Calculated properties

Compound & Space group & Functional & ΔEf [eV/atom] \\
\hline
trigonal SrAl2C2 & P-3m1 & HSEsol & -0.18 \\
cubic Nb3Ni2Si & Fd-3m & GGA-PBEsol & -0.45 \\